First-principles data

Within r2SCAN, Pt₃RhB (Immm, No. 71) is found to have a partial DOS of Rh 4d states at EF per eV and Rh atom of 1.42, a partial DOS of Pt 5d states at EF per eV and Pt atom of 0.89 and a partial DOS of B 2p states at EF per eV and B atom of 0.11.
Within r2SCAN, the 119Sn Mössbauer spectrum of Sn₃Mn (Cmce, No. 64) is found to have an average Mössbauer isomer shift (IS) referenced to CaSnO₃ or SnO₂ of 2.28 mm/s.
Within r2SCAN, Zr4CoIr (I422) is found to have a logarithmic derivative of the magnetic moment with respect to volume of 2.91 and a B of 120 GPa.
Cu2MnTi3S8 (R-3m) was studied in r2SCAN, where its n(S 3p) per atom summed over filled states equals 4.7 and its band center ε_3p − EF of occupied S states equals -3.89 eV.
In experiments on CrSrO4 (P21/c), the refractive index is 2.01. monoclinic CrSrO₄ was studied in r2SCAN shifted to the HSE06 gap, where its long-wavelength refractive index equals 2.03, its ε∞ equals 4.11, its RI at 589 nm equals 2.10, its Δn (long-wavelength limit) equals 0.082, its birefringence at a wavelength of 589 nm equals 0.091 and its constringence equals 19.
Within r2SCAN, GaInSr (C2/m, No. 12) is found to have an average QTAIM charge of Sr of 1.31 e, an average QTAIM charge of In of -0.59 e and an average QTAIM charge of Ga of -0.72 e.
Al₂Bi₅O₁₂ (C2/m, No. 12) was studied in r2SCAN, where its average QTAIM charge of Bi equals 2.14 e, its average QTAIM charge of Al equals 2.58 e and its average QTAIM charge of O equals -1.32 e.
Cu₂Pd₅La₂ (P4/mmm, No. 123) was studied in r2SCAN, where its n(Cu 3d) per atom summed over filled states equals 9.7 and its band center ε_3d − EF of occupied Cu states equals -2.95 eV.